Computed values

PtTi6Se2 (space group P-62m) / r2SCAN / reflectance at a wavelength of 450 nm: 53 % / reflectance at a wavelength of 550 nm: 59 % / reflectance at a wavelength of 633 nm: 63 % / reflectance at a wavelength of 650 nm: 63 %
TbGa3 (space group P63/mmc) / r2SCAN / reflectance at a wavelength of 450 nm: 66 % / reflectance at a wavelength of 550 nm: 67 % / reflectance at a wavelength of 633 nm: 65 % / reflectance at a wavelength of 650 nm: 65 %